We ran r2SCAN+rVV10 on the (0001) surface of CoNi (R-3m) (8.0 Å film) and found that its magnetic moment is 1.31 Bohr magnetons per atom.
We ran GGA-PBEsol on the neutral V_Sc defect (next to 2 Al, 4 In and 6 Sc) in Sc5In2Al (#139) (32-atom supercell, elemental reference states) and found that its formation energy is 1.58 eV.
We ran r²SCAN on Mn3Ge (#166) and found that its transverse sound velocity vt of the polycrystalline aggregate is 3.307 km s⁻¹ and its Debye temperature from elastic constants is 457.6 K.
When the S_O defect (4-fold site) in Zr3SiO8 (#121) (substituted fraction x = 1/32) is calculated with LDA (remark: doubtful: it includes the strain energy of another functional's geometry), the substitution energy E_sub is 4.82 eV.